Simulation summary

Q: What does r²SCAN give for orthorhombic Al3Ga2ZnIr6(100) surface [Immm] (remark: on (100), nearest to Al and Ir)?
A: The r2SCAN E_act for H2O_ads dissociation is 0.54 eV, the TS energy for H2O bond scission calculated with the r2SCAN meta-GGA is -0.01 eV and the E_ads(dissociated H2O, adjacent fragments, r2SCAN) is -1.12 eV.

Task: estimate the r²SCAN result for cubic Co4NiAgS8(100) surface [F-43m] (remark: on the first side of (100), O next to Co, H to S).
Answer: r2SCAN E_act for H2O_ads dissociation 1.17 eV, H2O dissociation barrier starting from the gas-phase molecule at the r2SCAN level 0.43 eV, E_ads(dissociated H2O, adjacent fragments, r2SCAN) 0.34 eV and TS energy for H2O bond scission calculated with the r2SCAN meta-GGA 0.43 eV

Q: What does r²SCAN give for cubic Zn7Pt48Ni7Y2(111) surface [Fm-3m] (remark: on the YPt12Zn3 side of (111), O next to Y, H to Pt and Y)?
A: The r2SCAN E_act for H2O_ads dissociation is 0.49 eV and the TS energy for H2O bond scission calculated with the r2SCAN meta-GGA is -0.57 eV.

Q: What does r²SCAN give for monoclinic Be15Au22Ir10(001) surface [Pm] (remark: on the first side of (001), next to Au)?
A: The r2SCAN E_act for H2O_ads dissociation is 1.61 eV, the H2O dissociation barrier starting from the gas-phase molecule at the r2SCAN level is 1.39 eV, the E_ads(dissociated H2O, adjacent fragments, r2SCAN) is 0.95 eV and the TS energy for H2O bond scission calculated with the r2SCAN meta-GGA is 1.39 eV.